Computed values

formula, space group, case, functional, remark, result
"Na–Re pair (neutral atoms, isolated)", -, energetically lowest electronic state obtained, scalar-relativistic r²SCAN, -, energy of the HOMO with the atoms 2 Å apart -3.15 eV; energy of the HOMO with the atoms 2.2 Å apart -2.87 eV; energy of the HOMO with the atoms 2.4 Å apart -2.63 eV; energy of the HOMO with the atoms 2.6 Å apart -2.45 eV
reaction cyclo[CH2CH2CHCHCH]* → CpH* + H* on Si-terminated C49-TiSi2(021) (axes a < c < b), -, -, harmonic transition-state theory on optB88-vdW//rev-vdW-DF2, the same calculation in rev-vdW-DF2 missed its lab check on barriers, "log10(kf/s⁻¹) at 200 °C 3.5; log10(kf/s⁻¹) at 300 °C 5.2; log10(kf/s⁻¹) at 400 °C 6.5; log10 kb (s⁻¹ per site, unit coverages) at 300 °C 5.7"
GaN, P6₃mc, "ordered substitutional alloy with Al occupying 1/2 of the Ga sites, wurtzite, charge-neutral GaAlN₂ supercell, space group P3m1, Al occupying entire (0001) planes, uniaxial tension along [0001], other stress components relaxed", r²SCAN, -, "ε_trans (⊥ load, ⊥ [2-1-10]) at ε_axial = +1% -0.2 %; ε_trans (⊥ load, ⊥ [2-1-10]) at ε_axial = +2.5% -0.4 %; ε_trans (⊥ load, ⊥ [2-1-10]) at ε_axial = +5% -0.8 %; ε_trans (⊥ load, ⊥ [2-1-10]) at ε_axial = +7.5% -1.0 %; ε_trans (⊥ load, ⊥ [2-1-10]) at ε_axial = +10% -1.2 %; ε_trans (⊥ load, ⊥ [2-1-10]) at ε_axial = +12.5% -1.3 %"
perovskite CaTiO₃ with 2 Ca replaced by La and 2 Ti by Ga in a supercell of 8 formula units, -, "one quasi-random cell, stress-free, space group Pm, pseudocubic axes a ≤ b ≤ c, single domain at 0 K and fixed strain", LDA, "the same calculation in r2SCAN+rVV10 missed its lab check; the perovskite cell's tilts and polarity may come from its cation order; the cell is polar, so this may be a frozen ferroelectric's response; r2SCAN+rVV10 overestimates undoped CaTiO3's permittivity", "dielectric constant along b between fields of ±1 MV/cm 98.0; induced polarisation along the b axis at 1 MV/cm, in the stiffer sense 8.21 μC/cm²; stored energy density at 1 MV/cm along the b axis for the stiffer field polarity 3.54 J/cm³; induced polarization along b at 1 MV/cm for the field polarity with the larger response 8.97 μC/cm²; dielectric energy density at 1 MV/cm applied in the more easily polarised sense of the b axis 3.85 J/cm³"
a-Al₂O₃ slab with 7.2 surface OH per nm², -, "reaction [C4H12NSi]* + Mo(C6H6)2 → [C4H12NSi]Mo(C6H6)* + C6H6 at a full inhibitor layer of bis(dimethylamino)dimethylsilane (bound by SiMe2(NMe2)2 + H* → SiC4H12N* + C2H7N; 1.8 per nm²), less one molecule per cell,, cell footprint 1.11 nm², gas pressure set to 10 Pa", transition-state theory on optB88-vdW//r²SCAN+rVV10, not checked against measurements; an unconfirmed saddle; one patch of a glass that a learned potential made; the slab has a lower form; with estimated vibrations, log10 of the rate constant from the adsorbed state in s⁻¹ at 250 °C -14.3
amorphous InGaZnO4 (cooled at 3 K/ps), -, "In atom (neighbours O at 2.10, 2.12, 2.14, 2.16, 2.20 and 2.49 Å; nearest metal Ga at 3.34 Å; 2.63 Å from the defect) at interstitial H (charge +1; as a hydroxyl; nearest metals Zn at 2.4 Å, Zn at 2.5 Å, In at 2.6 Å, In at 2.8 Å and Ga at 3.3 Å)", LAK ΔSCF on r²SCAN geometries, "not checked against measurements; a learned potential made the glass; without the cell's charged background, about 0.2 eV higher per unit of positive charge", In 3d BE shift vs. mean In BE of the defect-free film 0.15 eV
SiI₄ adsorbed on the Si-terminated NbSi₂(10-12) surface, -, -, detailed balance with unit sticking on optB88-vdW//rev-vdW-DF2, "the same calculation in rev-vdW-DF2 missed its lab check on binding energies; some starts fell apart, so it may be short-lived", log10 k_des (s⁻¹) at 200 °C 7.0; log10 k_des (s⁻¹) at 300 °C 8.6; log10 k_des (s⁻¹) at 400 °C 9.7
α-cristobalite SiO2(101) with 4.9 single silanols per nm², -, "surface Si atom (bonded to 4 O, and to N of the adsorbate; 1.2 Å below the adsorbate-free surface's top heavy atom) beside the adsorbed product of the step O-Hf(NEtMe)3* + N2H4 → O-Hf(NEtMe)2(NHNH2)* + HNEtMe (earlier: Hf(NEtMe)4 binds at O-H and loses NEtMe as HNEtMe), coverage 0.61 per nm²", r²SCAN on r²SCAN+rVV10 geometries, the product may have lower forms, "net Bader charge of the silicon atom in the ground state 3.23 e; final-state partial charge on Si from Bader analysis, including the charge of the core hole 3.38 e"